Simulation summary

formula & system & method & remark & result \\
\hline
reaction AlH2(dmap)* → AlH(dmap)* + H* on Al/Cu-terminated θ-CuAl2(101) & dmap: 1-dimethylamino-2-propoxide & harmonic transition-state theory on r2SCAN+rVV10//rev-vdW-DF2 & the same calculation in rev-vdW-DF2 missed its lab check on barriers; a bond is so stretched that an adsorbate may be little more than its pieces; the path may not begin at the reactant's pose & log₁₀ of the forward rate constant k$_f$ (s⁻¹) at 200 °C 9.1; log₁₀ of the forward rate constant k$_f$ (s⁻¹) at 300 °C 9.7; log₁₀ of the forward rate constant k$_f$ (s⁻¹) at 400 °C 10.2 \\
reaction Rh(C2H4)2(acac)* → Rh(C2H4)(acac)* + C2H4* on Rh(111) precovered with 15.9 Zn per nm² & 1.57 nm² cell, acac: acetylacetonate & harmonic transition-state theory on RPBE//rev-vdW-DF2 & may be too fast, as any rise to the separated fragments isn't counted; the reactant is unbound in this method, so this means little & log₁₀ of the forward rate constant k$_f$ (s⁻¹) at 200 °C 1.1; log₁₀ of the forward rate constant k$_f$ (s⁻¹) at 300 °C 3.4; log₁₀ of the forward rate constant k$_f$ (s⁻¹) at 400 °C 5.0 \\
CH$_3$CHCH* → CH$_2$CHCH* + H* on η2-CuAl(001) (Al/Cu-terminated, axis convention b < c < a) & - & harmonic transition-state theory on RPBE//rev-vdW-DF2 & - & log₁₀ of the forward rate constant k$_f$ (s⁻¹) at 200 °C 1.1; log₁₀ of the forward rate constant k$_f$ (s⁻¹) at 300 °C 3.0; log₁₀ of the forward rate constant k$_f$ (s⁻¹) at 400 °C 4.4; log10 of the backward rate constant in site⁻¹ s⁻¹ at 300 °C and unit coverages 3.6 \\
the reaction Ir(EtCp)(chd)* → Ir(cyclo[C(CHCH3)CHCHCHCH])(chd)* + H* on Ir(211) precovered with 5.5 H per nm² & 1.82 nm² cell, chd: 1,3-cyclohexadiene & harmonic transition-state theory on optB88-vdW//rev-vdW-DF2 & the same calculation in rev-vdW-DF2 missed its lab check on clean surfaces' barriers; an adsorbate's ring lies on the surface, and has nearly left its metal; may be too fast, as any rise to the separated fragments isn't counted & log₁₀ of the forward rate constant k$_f$ (s⁻¹) at 200 °C 4.8; log₁₀ of the forward rate constant k$_f$ (s⁻¹) at 300 °C 6.1; log₁₀ of the forward rate constant k$_f$ (s⁻¹) at 400 °C 7.1 \\
reaction Ru(acac)3* → Ru(CH$_3$C(O)CHC(CH$_2$)O)(acac)2* + H* on Ru(0001) precovered with 15.7 Zn per nm² & 1.59 nm² cell, acac: acetylacetonate & harmonic transition-state theory on rev-vdW-DF2 & this method missed its lab check on clean surfaces' barriers; may be too fast, as any rise to the separated fragments isn't counted & log₁₀ of the forward rate constant k$_f$ (s⁻¹) at 200 °C -1.2; log₁₀ of the forward rate constant k$_f$ (s⁻¹) at 300 °C 1.1; log₁₀ of the forward rate constant k$_f$ (s⁻¹) at 400 °C 2.8; log10 of the fraction of gas-phase collisions with the surface that lead to reaction at 300 °C -13.9 \\
Hf(NH$_2$)F$_4$* dissociation to Hf(NH$_2$)F$_3$* + F* on the HfN(100) surface exposing both Hf and N & - & harmonic transition-state theory on rev-vdW-DF2 & this method missed its lab check on barriers & log₁₀ of the forward rate constant k$_f$ (s⁻¹) at 200 °C -1.6; log₁₀ of the forward rate constant k$_f$ (s⁻¹) at 300 °C 0.9; log₁₀ of the forward rate constant k$_f$ (s⁻¹) at 400 °C 2.7; log10 of the backward rate constant in site⁻¹ s⁻¹ at 300 °C and unit coverages 5.2 \\
the reaction Pt(CH3)F5* + H* → PtF5* + CH4* on Pt(111) & - & harmonic transition-state theory on rev-vdW-DF2 & this method missed its lab check on barriers; the saddle is only one stage's, and another may be higher; DFT didn't follow the whole path & 200 °C forward rate constant per site at unit coverages, log10(k/s⁻¹) -6.5; 300 °C forward rate constant per site at unit coverages, log10(k/s⁻¹) -3.2; 400 °C forward rate constant per site at unit coverages, log10(k/s⁻¹) -0.9; log10 of the backward rate constant in site⁻¹ s⁻¹ at 300 °C and unit coverages -2.9 \\
fluorine loss from adsorbed SiF$_2$CH$_3$ (SiF$_2$CH$_3$* → SiFCH$_3$* + F*) on the Ni/Si-terminated NiSi(010) slab with bulk axes b < a < c & - & harmonic transition-state theory on r2SCAN+rVV10//rev-vdW-DF2 & the same calculation in rev-vdW-DF2 missed its lab check on barriers & log₁₀ of the forward rate constant k$_f$ (s⁻¹) at 200 °C 8.0; log₁₀ of the forward rate constant k$_f$ (s⁻¹) at 300 °C 8.8; log₁₀ of the forward rate constant k$_f$ (s⁻¹) at 400 °C 9.4; log10 of the backward rate constant in site⁻¹ s⁻¹ at 300 °C and unit coverages 4.4 \\
reaction WH2Cp2* → WH2(cyclo[CCHCHCHCH])(Cp)* + H* on W(110) & - & harmonic transition-state theory on rev-vdW-DF2 & this method missed its lab check on barriers; an adsorbate's ring lies on the surface, and has nearly left its metal; it probably has a faster way to split & log₁₀ of the forward rate constant k$_f$ (s⁻¹) at 200 °C 6.8; log₁₀ of the forward rate constant k$_f$ (s⁻¹) at 300 °C 8.0; log₁₀ of the forward rate constant k$_f$ (s⁻¹) at 400 °C 8.8; log10 of the backward rate constant in site⁻¹ s⁻¹ at 300 °C and unit coverages 0.1 \\
elementary step N$_2$H$_4$* → NH$_2$NH* + H* over Mo(321) in the presence of 1.2 adsorbed PhEt molecules per nm² & 1.67 nm² cell, PhEt: ethylbenzene & harmonic transition-state theory on RPBE//rev-vdW-DF2 & - & log₁₀ of the forward rate constant k$_f$ (s⁻¹) at 200 °C 8.4; log₁₀ of the forward rate constant k$_f$ (s⁻¹) at 300 °C 9.2; log₁₀ of the forward rate constant k$_f$ (s⁻¹) at 400 °C 9.8; log10 of the backward rate constant in site⁻¹ s⁻¹ at 300 °C and unit coverages -1.1 \\
WOCl$_4$(ads) → WOCl$_3$(ads) + Cl(ads) on Si-terminated tetragonal WSi$_2$(112), CH$_3$-precovered at 4.8 nm⁻² & 1.24 nm² of surface per periodic cell & harmonic transition-state theory on RPBE//rev-vdW-DF2 & includes a transfer of charge that depends on the cell, and is probably overstated; the surface itself rearranges; the layer rearranges into a higher form than its reference, and a lower one may exist; DFT didn't follow the whole path; may be too fast, as any rise to the separated fragments isn't counted & log₁₀ of the forward rate constant k$_f$ (s⁻¹) at 200 °C -18.3; log₁₀ of the forward rate constant k$_f$ (s⁻¹) at 300 °C -13.1; log₁₀ of the forward rate constant k$_f$ (s⁻¹) at 400 °C -9.4 \\
Ti(CH$_3$)(a) → Ti(a) + CH$_3$(a) on the Ti$_5$Si$_3$(0001) surface terminated by both Si and Ti & - & harmonic transition-state theory on rev-vdW-DF2 & this method missed its lab check on barriers; the program warned about an electronic state & log₁₀ of the forward rate constant k$_f$ (s⁻¹) at 200 °C 5.8; log₁₀ of the forward rate constant k$_f$ (s⁻¹) at 300 °C 7.0; log₁₀ of the forward rate constant k$_f$ (s⁻¹) at 400 °C 7.8; log10 of the backward rate constant in site⁻¹ s⁻¹ at 300 °C and unit coverages 3.1 \\